Compound	Case	Functional	Remark	Infrared intensity (per cell, field normal to the surface) [km/mol]
OH-terminated α-cristobalite SiO₂(101) with 4.9 single Si-OH groups per nm²	band of the Hf-O stretch of O bonded to Hf and Ta (one mode per cell) at the reacting site after the step Ta-O-H* + HfCl4 → Ta-O-HfCl3* + HCl (earlier: TaCl5 binds at O-H and loses Cl as HCl, then H2O replaces the grafted group's Cl with OH, releasing HCl (four times)), cell area 1.6 nm²	r²SCAN+rVV10	not checked against measurements; the product may have lower forms	44